Simulation summary

[optB88-vdW] hexagonal close-packed Al: lowest Γ-point phonon frequency excluding acoustic modes (imaginary reported as negative) = 105.2 cm^-1
[LDA] InAlPAs in R3m, -0.5% biaxial strain in the (0001) plane: lowest Γ-point phonon frequency excluding acoustic modes (imaginary reported as negative) = 67.87 cm^-1